DFT results

Ta$_5$N$_6$ (tantalum nitride) in P6$_3$/mcm, Be-for-N substitution (Be$_\text{N}$) by optB86b-vdW on r²SCAN geometries (remark: not checked against measurements) => solution energy (against bulk Be and N2) 3.20 eV
Pd$_2$Si (palladium silicide) in P$\bar{6}$2m, K-for-Pd substitution (K$_\text{Pd}$), the lowest of the inequivalent sites, rich limits set by the pure elements or spontaneous vacancies, ignoring other compounds by r2SCAN (remark: not checked against measurements) => solution energy (Pd-rich, K from bulk K) 2.51 eV, solution energy (Si-rich, K from bulk K) 1.47 eV
WSi$_2$ (tungsten silicide) in I4/mmm, Re-for-W substitution (Re$_\text{W}$) by optB86b-vdW on r²SCAN geometries (remark: not checked against measurements; may not be converged with the cell's size) => solution energy (against bulk Re and bulk W) 0.12 eV
intermetallic Ru$_2$Al$_3$ in I4/mmm, Cr-for-Al substitution (Cr$_\text{Al}$), the lowest of the inequivalent sites, rich limits set by the pure elements or spontaneous vacancies, ignoring other compounds by r2SCAN (remark: not checked against measurements) => solution energy (Ru-rich, Cr from bulk Cr) 0.27 eV, solution energy (Al-rich, Cr from bulk Cr) 1.55 eV